Calculated properties

- OH-terminated α-cristobalite SiO₂(101) with 4.9 single Si-OH groups per nm², band of the S-H stretch of SH bonded to Hf (one mode per cell) at the reacting site after the step O-HfBr3* + H2S → O-HfBr2(SH)* + HBr (earlier: HfBr4 binds at O-H and loses Br as HBr), cell area 1.6 nm²: HSE06-D3(BJ) (remark: not checked against measurements; the product may have lower forms) infrared intensity (per cell, field normal to the surface) 0.0 km/mol
- Si(100)-(2×1)-H phase with all dimers doubly occupied as H–Si–Si–H, band of the Si-H stretch of SiH bonded to three Si (3 modes per cell) at the reacting site after the step Si-H* + Hf(OMe)4 → Si-Hf(OMe)3* + MeOH, cell area 1.2 nm²: GGA-PBEsol (remark: not checked against measurements; the product may have lower forms; rough, from few k-points) infrared intensity (per cell, summed over both in-plane directions) 81 km/mol
- β-Si₃N₄(0001) with 6.0 NH₂/nm² and 6.0 NH/nm², band of the antisymmetric Si-C stretch of CH3 bonded to Si (mixed with the rock of CH3 bonded to Si; the lower in wavenumber of 2 such; one mode per cell) at the reacting site after the step N-H* + SiMe2(NMe2)2 → N-SiMe2(NMe2)* + HNMe2, cell area 1.5 nm²: GGA-PBEsol (remark: not checked against measurements; the product may have lower forms; rough, from few k-points) infrared intensity (per cell, summed over both in-plane directions) 2.3 km/mol
- Ru(0001) (clean), band of the Ru-C stretch of C bonded to Ni, O and Ru (mixed with the motion of the slab's own bonds; skeletal bend at Ni bonded to three C and three Ru; 2 modes per cell) at the reacting site after the step Ni(CO)4 → Ni(CO)3* + CO*, cell area 1.0 nm²: r2SCAN+rVV10 (remark: not checked against measurements; the product may have lower forms) infrared intensity (per cell, field normal to the surface) 1.2 km/mol